DFT results

HISS gives Hg₄MgSTe₄ (#44) (uniaxial strain ε = -1% along [001]) a calculated lowest direct bandgap of 0.656 eV, a total energy per atom referenced to zero strain of 0.270 meV/atom and a tension-positive uniaxial stress of -0.266 GPa. HSE06 hybrid DFT gives Cd₆S₃Se₂Te (#1) a calculated lowest direct bandgap of 1.647 eV.